{"compound": "rhombohedral ordered SnSe₀.₅S₀.₅", "space_group": "R3m, rhombohedral", "method": "r²SCAN+rVV10", "formation energy from the elements [eV/atom]": -0.42}
{"compound": "rhombohedral Sr₂Cd(PO₄)₂", "space_group": "R3̄m, rhombohedral", "method": "DFT (r2SCAN)", "formation energy from the elements [eV/atom]": -2.75}
{"compound": "trigonal Ti₂Os₃Al", "space_group": "P3̄m1, trigonal", "method": "DFT (r2SCAN)", "formation energy from the elements [eV/atom]": -0.72}
{"compound": "rhombohedral ordered MgSe₀.₂S₀.₈", "space_group": "R3̄m, rhombohedral", "method": "r²SCAN+rVV10", "formation energy from the elements [eV/atom]": -1.62}
{"compound": "rhombohedral RbDyTe₂", "space_group": "R3̄m, rhombohedral", "method": "r²SCAN+rVV10", "formation energy from the elements [eV/atom]": -1.65}
{"compound": "tetragonal NaLiSrRuSi", "space_group": "P4/nmm, tetragonal", "method": "DFT (r2SCAN)", "formation energy from the elements [eV/atom]": -0.34}
{"compound": "cubic Mg₄Ir₆AuAs₆", "space_group": "Im3̄m, cubic", "method": "DFT (r2SCAN)", "formation energy from the elements [eV/atom]": -0.41}
{"compound": "monoclinic BaSr₉Be₄Ti₂N₁₂", "space_group": "P2₁/m, monoclinic", "method": "DFT (r2SCAN)", "formation energy from the elements [eV/atom]": -1.15}
{"compound": "orthorhombic CsMoTcO₇", "space_group": "Pma2, orthorhombic", "method": "r²SCAN+U+rVV10", "formation energy from the elements [eV/atom]": -1.81}
{"compound": "monoclinic PdAuSe₄", "space_group": "C2/m, monoclinic", "system": "no spin", "method": "r²SCAN+rVV10", "formation energy from the elements [eV/atom]": -0.15}
{"compound": "MgZn3O4", "space_group": "R3m", "method": "r²SCAN+rVV10", "formation energy from the elements [eV/atom]": -1.97}
{"compound": "orthorhombic KTa₂Mo₂Si₈N₁₆", "space_group": "Cmcm, orthorhombic", "method": "DFT (r2SCAN)", "formation energy from the elements [eV/atom]": -1.18}